{"formula": "orthorhombic CrYB4", "sg": "Pbam", "case": "(211) face", "xc": "the study of adsorption in HSE06 (starting from r²SCAN's structures)", "adsorption energy of O by HSE06 [eV]": -2.56, "adsorption energy of S by HSE06 [eV]": -2.69, "adsorption energy of O less that of S by HSE06 [eV]": 0.14}
{"formula": "δ′-dititanium nitride", "case": "(100) face", "xc": "the study of adsorption in HSE06 (starting from r²SCAN's structures)", "adsorption energy of O by HSE06 [eV]": -3.045}
{"formula": "cubic BeZn3Te4", "sg": "P-43m", "case": "(100) face", "xc": "the study of adsorption in HSE06 (starting from r²SCAN's structures)", "adsorption energy of O by HSE06 [eV]": 0.87, "adsorption energy of S by HSE06 [eV]": 0.56, "adsorption energy of O less that of S by HSE06 [eV]": 0.32}
{"formula": "hexagonal GaRhHf", "sg": "P-62m", "case": "(11-21) face", "xc": "the study of adsorption in HSE06 (starting from r²SCAN's structures)", "remark": "on one of two sides that nearly tie", "adsorption energy of O by HSE06 [eV]": -1.872}
{"formula": "orthorhombic GaNb4C2", "sg": "Cmcm", "case": "(130) face", "xc": "the study of adsorption in HSE06 (starting from r²SCAN's structures)", "adsorption energy of O by HSE06 [eV]": -2.184}
{"formula": "orthorhombic ordered Mg0.5Zn0.5S", "sg": "Pna2_1", "case": "(010) face", "xc": "the study of adsorption in HSE06 (starting from r²SCAN+rVV10's structures)", "adsorption energy of O by HSE06 [eV]": 1.87, "adsorption energy of S by HSE06 [eV]": 0.85, "adsorption energy of O less that of S by HSE06 [eV]": 1.02}
{"formula": "orthorhombic WScB3", "sg": "Cmcm", "case": "(131) face", "xc": "the study of adsorption in HSE06 (starting from r²SCAN's structures)", "adsorption energy of O by HSE06 [eV]": -2.399}
{"formula": "SiAs4Se8", "sg": "F-43m", "case": "(100) surface", "xc": "the study of adsorption in HSE06 (starting from r²SCAN+rVV10's structures)", "adsorption energy of O by HSE06 [eV]": 1.45, "adsorption energy of S by HSE06 [eV]": 1.24, "adsorption energy of O less that of S by HSE06 [eV]": 0.21}
{"formula": "orthorhombic Ga2SrTe2Se2", "sg": "Cccm", "case": "(011) face", "xc": "the study of adsorption in HSE06 (starting from r²SCAN+rVV10's structures)", "adsorption energy of O by HSE06 [eV]": 1.38, "adsorption energy of S by HSE06 [eV]": 0.06, "adsorption energy of O less that of S by HSE06 [eV]": 1.33}
{"formula": "orthorhombic MoZn3N4", "sg": "Pmn2_1", "case": "(010) face", "xc": "the study of adsorption in HSE06 (starting from r²SCAN's structures)", "adsorption energy of O by HSE06 [eV]": 2.42, "adsorption energy of S by HSE06 [eV]": 0.46, "adsorption energy of O less that of S by HSE06 [eV]": 1.96}
{"formula": "orthorhombic TiHf2N", "sg": "Immm", "case": "(103) face", "xc": "the study of adsorption in HSE06 (starting from r²SCAN's structures)", "adsorption energy of O by HSE06 [eV]": -3.31}
{"formula": "orthorhombic GaCdAgTe3", "sg": "C222_1", "case": "(310) face", "xc": "the study of adsorption in HSE06 (starting from r²SCAN+rVV10's structures)", "adsorption energy of O by HSE06 [eV]": 1.71, "adsorption energy of S by HSE06 [eV]": 0.61, "adsorption energy of O less that of S by HSE06 [eV]": 1.102}
{"formula": "skutterudite rhodium triarsenide", "case": "(100) face, slab: large", "xc": "the study of adsorption in HSE06 (starting from r²SCAN's structures)", "remark": "on one of two sides that nearly tie", "adsorption energy of O by HSE06 [eV]": 0.92, "adsorption energy of C less that of O by HSE06 [eV]": 2.648}
{"formula": "orthorhombic NiNb2Si2", "sg": "Immm", "case": "(121) face", "xc": "the study of adsorption in HSE06 (starting from r²SCAN's structures)", "adsorption energy of O by HSE06 [eV]": -1.115}
{"formula": "β-zinc diphosphide", "case": "(100) face", "xc": "the study of adsorption in HSE06 (starting from r²SCAN's structures)", "adsorption energy of O by HSE06 [eV]": 0.36, "adsorption energy of S by HSE06 [eV]": -0.15, "adsorption energy of O less that of S by HSE06 [eV]": 0.51}
{"formula": "orthorhombic NiW2B2", "sg": "Immm", "case": "(112) face", "xc": "the study of adsorption in HSE06 (starting from r²SCAN's structures)", "adsorption energy of O by HSE06 [eV]": -1.224}
{"formula": "tetragonal ordered AlSb0.5As0.5", "sg": "I-42d", "case": "(110) face, slab: large", "xc": "the study of adsorption in HSE06 (starting from r²SCAN's structures)", "adsorption energy of O by HSE06 [eV]": 0.18, "adsorption energy of S by HSE06 [eV]": -0.47, "adsorption energy of O less that of S by HSE06 [eV]": 0.65}
{"formula": "rock-salt PbSe", "sg": "Fm-3m", "case": "(110) surface", "xc": "the study of adsorption in HSE06 (starting from r²SCAN+rVV10's structures)", "adsorption energy of O by HSE06 [eV]": 2.25, "adsorption energy of S by HSE06 [eV]": 1.03, "adsorption energy of O less that of S by HSE06 [eV]": 1.22}
{"formula": "rhombohedral CrTiC2", "sg": "R-3m", "case": "(10-14) face", "xc": "the study of adsorption in HSE06 (starting from r²SCAN's structures)", "adsorption energy of O by HSE06 [eV]": -0.033}
{"formula": "cubic ordered InAs0.875P0.125", "sg": "F-43m", "case": "(110) face", "xc": "the study of adsorption in HSE06 (starting from r²SCAN+rVV10's structures)", "remark": "on one of two sides that nearly tie", "adsorption energy of O by HSE06 [eV]": 1.02, "adsorption energy of S by HSE06 [eV]": 0.35, "adsorption energy of O less that of S by HSE06 [eV]": 0.67}
{"formula": "rhombohedral Y2SiTe", "sg": "R-3m", "case": "(10-14) face", "xc": "the study of adsorption in HSE06 (starting from r²SCAN+rVV10's structures)", "remark": "at this coverage", "adsorption energy of O by HSE06 [eV]": -1.22, "adsorption energy of O less that of S by HSE06 [eV]": 0.63}
{"formula": "cubic boron arsenide", "case": "(110) face", "xc": "the study of adsorption in HSE06 (starting from r²SCAN's structures)", "adsorption energy of O by HSE06 [eV]": 0.04, "adsorption energy of S by HSE06 [eV]": -0.37, "adsorption energy of O less that of S by HSE06 [eV]": 0.41}
{"formula": "rhombohedral HfThN2", "sg": "R-3m", "case": "(10-14) face", "xc": "the study of adsorption in HSE06 (starting from r²SCAN's structures)", "adsorption energy of O by HSE06 [eV]": -2.082}
{"formula": "CuGa2AsS2", "sg": "I-4m2", "case": "(001) surface, slab: large", "xc": "the study of adsorption in HSE06 (starting from r²SCAN's structures)", "adsorption energy of O by HSE06 [eV]": 2.13, "adsorption energy of S by HSE06 [eV]": 1.38, "adsorption energy of O less that of S by HSE06 [eV]": 0.753}